First-principles data

In2Ba3I8 [C2/m, #12] | r2SCAN+rVV10 | main component Vzz of the EFG tensor at In: -2.21 ×10²¹ V/m² | asymmetry parameter η of the In EFG tensor: 0.93 | modulus of the indium nuclear quadrupole coupling e²Qq/h: 41.3 MHz | highest pure quadrupole resonance frequency of indium: 6.38 MHz
GaFeIr2 [P4/mmm, #123] | r2SCAN | real part of the dielectric function at 633 nm: 14 | imaginary part of the relative permittivity at 633 nm: 20
CsRb2ZnH5 [I4/mcm] | r2SCAN | average Cs Bader charge: 0.78 e | average Rb Bader charge: 0.80 e | average Zn Bader charge: 0.60 e | average H Bader charge: -0.60 e
AlZn3Pt4 [I4/mmm, #139] | r2SCAN (remark: metallic, and in good metals electrons carry most of the heat) | Pugh's ratio B/G: 2.48 | longitudinal sound velocity: 4.58 km/s | transverse elastic wave velocity vt: 2.34 km/s | average sound velocity: 2.63 km/s | Debye characteristic temperature: 323 K | κ_min: 0.88 W m-1 K-1
UNF [P4/nmm, #129] | r2SCAN | distance between the nearest uranium and nitrogen atoms: 2.28 Å | distance between the nearest uranium and fluorine atoms: 2.60 Å
Zn6Au2La [P4/mmm, #123] | r2SCAN | density of states at the Fermi energy: 0.31 per eV per atom
Tm3Pt2Ga9 [Immm] | r2SCAN | unscreened free-carrier plasma energy ħω_p: 4.18 eV | smallest eigenvalue of the unscreened plasma frequency tensor: 2.84 eV | energy of the lowest plasmon mode: 14.99 eV | opaque-surface solar absorptance α_sol: 42 % | light transmittance τv of a 10 nm layer: 18 % | hyperbolic bandwidth: 0.03 eV
YbMg2Cu9 [P63/mmc] | r2SCAN | real part of the dielectric function at 633 nm: -15 | imaginary part of the relative permittivity at 633 nm: 8.6